compound; case; method; result
first transition state along the NH3-mediated Si–N hydrolysis pathway of an aqueous Si(CH3)3-NHSiH3 cluster representing SiCN; "3 further explicit waters, etchant at 1 mol/L, associative path; at this point: Si-O forms"; B3LYP-D4/C-PCM; "interatomic distance r(Si-N) for the bond to the departing group 1.869 Å; imaginary frequency magnitude 124 cm⁻¹; Si-O distance (forming bond) 2.304 Å; bond angle between the attacking and departing groups 174 °"
third transition structure along the Si–N scission pathway for the aqueous reaction of H3PO4 with silicon nitride modeled as a Si(NHSiH3)2(NH2)-NH2 cluster; "3 further explicit waters, etchant at 1 mol/L, associative path; at this point: Si-N breaks"; B3LYP-D4/C-PCM; "interatomic distance r(Si-N) for the bond to the departing group 2.799 Å; imaginary frequency magnitude 84 cm⁻¹"
third transition state in the aqueous cleavage of the Si-N bond of Si(OSiH3)2(NH2)-NHSiH3 (a cluster model of silicon oxynitride) by H3PO4 with H3O⁺; "3 further explicit waters, etchant at 1 mol/L, its parts already together, associative path; at this point: Si-N breaks"; B3LYP-D4/C-PCM; "interatomic distance r(Si-N) for the bond to the departing group 2.660 Å; imaginary frequency magnitude 94 cm⁻¹"
first transition state in the aqueous cleavage of the Si-N bond of Si(OSi(OH)3)(OH)2-NHSiH3 (a cluster model of nitride with silica on it) by OH⁻ with N(CH3)4⁺; "3 further explicit waters, etchant at 1 mol/L, its parts already together, associative path; at this point: Si-O forms and H transfer"; B3LYP-D4/C-PCM; "interatomic distance r(Si-N) for the bond to the departing group 1.727 Å; imaginary frequency magnitude 465 cm⁻¹; Si-O distance (forming bond) 1.996 Å; bond angle between the attacking and departing groups 84 °"
third transition state in the aqueous cleavage of the Si-N bond of Si(NH2)(OH)2-N(SiH3)2 (a cluster model of silicon nitride) by HF2⁻ with NH4⁺; "3 further explicit waters, etchant at 1 mol/L, its parts already together, associative path; at this point: H transfer"; B3LYP-D4/C-PCM; "interatomic distance r(Si-N) for the bond to the departing group 1.926 Å; imaginary frequency magnitude 1130 cm⁻¹"
TS2 for Si–N bond cleavage in Si(OH)3–NHSiH3 (silicon nitride cluster model) by OH⁻ in water; "1 further explicit water, etchant at 1 mol/L, associative path; at this point: H transfer"; B3LYP-D4/C-PCM; "interatomic distance r(Si-N) for the bond to the departing group 1.956 Å; imaginary frequency magnitude 918 cm⁻¹"
the first transition state in the aqueous cleavage of the Si-N bond of Si(OSiH3)2(NH2)-NHSiH3 (a cluster model of silicon oxynitride) by H2F3⁻; "3 further explicit waters, etchant at 1 mol/L, associative path; at this point: Si-F forms"; B3LYP-D4/C-PCM; "interatomic distance r(Si-N) for the bond to the departing group 1.686 Å; imaginary frequency magnitude 76 cm⁻¹; Si-F distance (forming bond) 2.505 Å; bond angle between the attacking and departing groups 78 °"
the third intermediate in the aqueous cleavage of the Si-N bond of SiF3-N(CH3)SiH3 (a cluster model of SiCN) by HF2⁻; "3 further explicit waters, etchant at 1 mol/L, associative path; at this point: adduct"; B3LYP-D4/C-PCM; "interatomic distance r(Si-N) for the bond to the departing group 1.983 Å; Si–O bond distance (new bond) 1.799 Å; angle of the new bond relative to the bond to the leaving group 88 °"
the fourth transition state in the aqueous cleavage of the Si-N bond of Si(NHSiH3)2(NH2)-NHSiH3 (a cluster model of silicon nitride) by water (helped by NH3); "3 further explicit waters, etchant at 1 mol/L, associative path; at this point: H transfer"; B3LYP-D4/C-PCM; "interatomic distance r(Si-N) for the bond to the departing group 2.040 Å; imaginary frequency magnitude 684 cm⁻¹"
the second intermediate in the aqueous cleavage of the Si-N bond of SiF3-NHSi(CH3)3 (a cluster model of SiCN) by water; "3 further explicit waters, in pure water, associative path; at this point: adduct"; B3LYP-D4/C-PCM; "interatomic distance r(Si-N) for the bond to the departing group 1.754 Å; Si–O bond distance (new bond) 1.684 Å; angle of the new bond relative to the bond to the leaving group 122 °"
fifth transition state in the aqueous cleavage of the Si-N bond of SiF3-NHCH3 (a cluster model of SiCN) by water (helped by H3PO4); "3 further explicit waters, etchant at 1 mol/L, associative path; at this point: Si-N breaks"; B3LYP-D4/C-PCM; "interatomic distance r(Si-N) for the bond to the departing group 2.825 Å; imaginary frequency magnitude 131 cm⁻¹"
the reactant complex of the gas-phase protolysis SiH(N(CH3)2)3 + HCl → SiHCl(N(CH3)2)2 + HN(CH3)2; singlet; ωB97X-D3(BJ); "Si–N distance (bond broken in the reaction) 1.82 Å; silicon-nitrogen bond order from Mayer analysis for the bond that the reaction breaks 0.86; H–Cl distance (bond broken in the reaction) 1.71 Å; hydrogen-chlorine bond order from Mayer analysis for the bond that the reaction breaks 0.52; separation of the silicon and chlorine atoms between which the reaction forms a bond 3.97 Å; Mayer bond order (MBO) of the Si–Cl bond created during the reaction 0.04"
second transition state in the aqueous cleavage of the Si-N bond of Si(NHSiH3)F2-NHSiH3 (a cluster model of silicon nitride) by F⁻ with NH4⁺; "3 further explicit waters, etchant at 1 mol/L, its parts already together, associative path; at this point: H transfer"; B3LYP-D4/C-PCM; "interatomic distance r(Si-N) for the bond to the departing group 1.808 Å; imaginary frequency magnitude 852 cm⁻¹"
the third transition state in the aqueous cleavage of the Si-N bond of SiF3-NHSi(CH3)3 (a cluster model of SiCN) by water (helped by H3PO4); "3 further explicit waters, etchant at 1 mol/L, associative path; at this point: Si-O forms"; B3LYP-D4/C-PCM; "interatomic distance r(Si-N) for the bond to the departing group 1.890 Å; imaginary frequency magnitude 74 cm⁻¹; Si-O distance (forming bond) 2.999 Å; bond angle between the attacking and departing groups 68 °"
TS2 structure on the Si–N cleavage pathway of SiF3-NHBH2 (a molecular model of SiBN) reacting with H3PO4 in water; "3 further explicit waters, etchant at 1 mol/L, associative path; at this point: H transfer"; B3LYP-D4/C-PCM; "interatomic distance r(Si-N) for the bond to the departing group 1.880 Å; imaginary frequency magnitude 1044 cm⁻¹"
TS2 of aqueous HF/H3PO4 etching of the Si-N bond in Si(NH2)F2-N(SiH3)2, a silicon nitride cluster; "3 further explicit waters, etchant at 1 mol/L, its parts already together, associative path; at this point: Si-O forms"; B3LYP-D4/C-PCM; "interatomic distance r(Si-N) for the bond to the departing group 1.728 Å; imaginary frequency magnitude 62 cm⁻¹; Si-O distance (forming bond) 2.957 Å; bond angle between the attacking and departing groups 178 °"
third intermediate in the aqueous cleavage of the Si-N bond of SiF2-NH in the ring SiF2NH(SiH2NH)3 (a cluster model of silicon nitride) by water (helped by H3PO4); "3 further explicit waters, etchant at 1 mol/L, associative path; at this point: adduct"; B3LYP-D4/C-PCM; interatomic distance r(Si-N) for the bond to the departing group 1.960 Å
second intermediate in the aqueous cleavage of the Si-N bond of SiF3-N(SiH3)2 (a cluster model of silicon nitride) by acetic acid; "3 further explicit waters, etchant at 1 mol/L, associative path; at this point: adduct"; B3LYP-D4/C-PCM; "interatomic distance r(Si-N) for the bond to the departing group 1.739 Å; Si–O bond distance (new bond) 1.684 Å; angle of the new bond relative to the bond to the leaving group 124 °"
intermediate in the aqueous cleavage of the Si-N bond of Si(OH)3-N(SiH3)2 (a cluster model of silicon nitride) by water (helped by acetic acid); "3 further explicit waters, etchant at 1 mol/L, associative path; at this point: adduct"; B3LYP-D4/C-PCM; interatomic distance r(Si-N) for the bond to the departing group 2.012 Å
second transition state in the aqueous cleavage of the Si-N bond of Si(NH2)(OH)2-NH2 (a silicon nitride cluster model) by OH⁻ with N(CH3)4⁺; "3 further explicit waters, etchant at 1 mol/L, its parts already together, associative path; at this point: H transfer"; B3LYP-D4/C-PCM; "interatomic distance r(Si-N) for the bond to the departing group 1.752 Å; imaginary frequency magnitude 829 cm⁻¹"
fifth intermediate in the aqueous cleavage of the Si-N bond of Si(OSiH3)(NH2)2-NHSiH3 (a cluster model of silicon oxynitride) by H2F3⁻; "3 further explicit waters, etchant at 1 mol/L, associative path; at this point: adduct"; B3LYP-D4/C-PCM; interatomic distance r(Si-N) for the bond to the departing group 2.012 Å
first transition structure in the reaction where the H2F3⁻ anion cleaves the Si–N bond of Si(NHSiH3)2(NH2)–NH2 (a molecular model of silicon nitride) in water; "3 further explicit waters, etchant at 1 mol/L, associative path; at this point: Si-F forms"; B3LYP-D4/C-PCM; "interatomic distance r(Si-N) for the bond to the departing group 1.843 Å; imaginary frequency magnitude 83 cm⁻¹; Si-F distance (forming bond) 2.435 Å; bond angle between the attacking and departing groups 75 °"
gas-phase exchange reaction between SiH2I2 and Si(CH3)3N(CH3)2 to form SiHI2N(CH3)2 + SiH(CH3)3; -; ωB97X-D3(BJ); "distance between the newly bonded Si and N atoms in the first product 1.70 Å; Mayer bond order (MBO) of the newly formed Si–N bond in the first product 1.25; Hirshfeld charge q(Si) in the first product 0.29 e; distance between the newly bonded Si and H atoms in the second product 1.49 Å; BO_Mayer(Si–H) of the new bond in product 2 0.94; Si Hirshfeld charge (product 2) 0.36 e"
the gas-phase protolysis Si(CH3)3(N(CH3)2) + CH3SH → Si(CH3)3(SCH3) + HN(CH3)2; -; ωB97X-D3(BJ); "distance between the Si and N atoms of the reacting bond in the first reactant 1.74 Å; first-reactant Mayer bond order for the Si–N bond that undergoes reaction 1.07; Hirshfeld stockholder charge of the first reactant's silicon atom 0.41 e; length of the reacting H–S bond in the second reactant 1.34 Å; H–S Mayer bond order in the second reactant (reacting bond) 0.98"